Computed values

## cassiterite (SnO2), S_O, charge +1, spin 1/2, about C2v symmetry, nucleus: Sn with 6 O at 2.03 to 2.07 Å, 4.84 Å from the atom with the most spin
PBEsol on HSE06 geometries results
remark: this charge is never the stable one; the isotropic part lacks core polarization
isotropic ¹¹⁹Sn hyperfine coupling constant A_iso: 16.5 MHz
A_dip(¹¹⁹Sn) (A∥ = A_iso + 2A_dip): 0.25 MHz

## hexagonal GaN, Sn_Ga-F_i complex, charge +1, spin 1/2, about C1 symmetry, nucleus: Sn with 4 N at 2.05 to 2.07 Å and 1 F at 2.23 Å, part of the defect, 4.08 Å from the atom with the most spin
DD-PBE0 on HSE06 geometries results
remark: the isotropic part lacks core polarization
isotropic ¹¹⁹Sn hyperfine coupling constant A_iso: 13.5 MHz
A_dip(¹¹⁹Sn) (A∥ = A_iso + 2A_dip): -1.12 MHz

## indium gallium zinc oxide InGaZnO4 in P2/m, Sn_Ga-Zn_Ga complex, Ga and Zn ordered in rows, charge +1, spin 1/2, about C1 symmetry, nucleus: Sn with 5 O at 1.97 to 2.06 Å, part of the defect, 4.03 Å from the atom with the most spin
DFT-HSE06 results
remark: the isotropic part lacks core polarization
isotropic ¹¹⁹Sn hyperfine coupling constant A_iso: 19.7 MHz
A_dip(¹¹⁹Sn) (A∥ = A_iso + 2A_dip): -0.48 MHz

## C in Fd-3m, Mg_C-Sn_C complex, charge +2, spin 1, about C3v symmetry, nucleus: Sn with 6 C at 2.01 to 2.29 Å and 1 Mg at 2.25 Å, part of the defect, 2.01 Å from the atom with the most spin
r²SCAN on HSE06 geometries results
remark: probably depends on the cell's size; the isotropic part lacks core polarization
isotropic ¹¹⁹Sn hyperfine coupling constant A_iso: 782 MHz
A_dip(¹¹⁹Sn) (A∥ = A_iso + 2A_dip): 17.3 MHz